Calculated properties

Cu15Sr2Ba2 in R-3m, rhombohedral was studied in GGA-PBE, where its mass density equals 6.07 g/cm^3, its E_compound − E_competing phases equals 72 meV per atom, its cohesive energy (E_coh) equals 3.14 eV/atom and its density of states at the Fermi level equals 0.42 per eV per atom.

Si: the Si(001) surface with 1 Br, 1 P and 1 Si added, structure 84101e was studied in our DFT code (PBEsol), where its energy relative to the initial configuration equals -1.44 eV.

Mo3Sc2Ge4 in Pnma, orthorhombic was studied in r²SCAN, where its mean atomic volume equals 16 Å³/atom.

A (110)-oriented surface of GaBaCsTe3 in Cmcm, orthorhombic was studied in r2SCAN+rVV10, where its surface energy γ equals 0.3 J m⁻².

Sn3NiBa in I4mm, tetragonal (compare: mixture) was studied in LDA, where its LDA equilibrium volume equals 24.03 Å³/atom and its energy of formation ΔE_f (DFT-LDA) equals -0.558 eV/atom.

Be-doped (10^17.9 cm⁻³) GaAs alloyed with 40% GaP and grown at 600 °C with an anion share of 0.7 was studied in our DFT code (r2SCAN), where its log10 of the hole concentration in cm⁻³ equals 17.83, its acceptor level above the valence band maximum equals 0.0278 eV and its supersaturation expressed as a chemical potential difference equals -0.676 eV.

A (100)-oriented surface of Y6Lu2N7 in Fm-3m, cubic was studied in r2SCAN+rVV10, where its surface energy γ equals 1.3 J m⁻².

Within r²SCAN, a (100)-oriented surface of AuPd in Pmma, orthorhombic is found to have a WF of 5.3 eV.

Within PBE surface energies in the Wulff construction, AuIn2 (C1) for In richness = 1 is found to have a relative surface area of {100} faces of 1.72 %.

Within r²SCAN, Zn2Pb5F14 in Cmce, orthorhombic is found to have a net spin moment of 0.0 Bohr magnetons per atom.

Within VASP (PBEsol), SnSe, doped with 10^19.04 cm⁻³ Tl, grown at 300 °C with anion share 1 is found to have a log10 of the hole concentration in cm⁻³ of 19.56, an acceptor level above the valence band maximum of 0.00121 eV and a supersaturation expressed as a chemical potential difference of -0.454 eV.

Within r²SCAN, Na2BaMgV2O8 in P-3m1 is found to have a mass density of 3.84 g/cm^3, an E_compound − E_competing phases of -22 meV per atom and a cohesive energy (E_coh) of 5.49 eV/atom.